{"compound": "V4InGaC2", "space_group": "P-6m2", "system": "(11-20) surface, 5.9 Å film", "method": "r²SCAN", "work function [eV]": 3.9}
{"compound": "ScZrTe", "space_group": "P4/nmm", "system": "(001) surface, thickness t = 7.9 Å", "method": "mBEEF", "work function [eV]": 2.9}
{"compound": "ScMoO2", "space_group": "R-3m", "system": "(11-20) surface, thickness t = 9.1 Å", "method": "GGA-PBEsol", "remark": "doubtful: the cell isn't fully relaxed", "work function [eV]": 2.6}
{"compound": "WSi", "space_group": "P4/nmm", "system": "(101) surface, thickness t = 11.0 Å", "method": "MS2", "work function [eV]": 4.8}
{"compound": "CrRh2", "space_group": "P63/mmc", "system": "(10-10) surface, thickness t = 9.2 Å", "method": "r²SCAN", "remark": "doubtful", "work function [eV]": 4.5}
{"compound": "Mg3Y3PtPd2", "space_group": "P-62m", "system": "(10-10) surface, 6.3 Å film", "method": "HSE06", "work function [eV]": 3.1}
{"compound": "Hf3SnSe6Te2", "system": "sheet", "method": "GAM", "remark": "doubtful", "work function [eV]": 5.2}
{"compound": "TiNb3C2As2", "space_group": "P3m1", "system": "(11-20) surface, thickness t = 6.5 Å", "method": "r²SCAN", "work function [eV]": 4.2}